Calculated properties

formula  case  theory  remark  potential energy U, with U = 0 for the slab at rest and the projectile infinitely far away [eV]
Si(100)-(2×1) with Cl-saturated dimers (1 Cl on each dimer Si)  one impact of a neutral 25 eV He atom, θ = 0°, impact point 0.1 Å from the uppermost Si atom, impact parameter 0.75 Å to an Cl at +1.9 Å and 0.10 Å to an Si at 0 Å relative to the top, T_s = 0 K, at the instant of maximum projectile force  RPBE on r2SCAN geometries  not checked against measurements; one trajectory, not a mean  17.62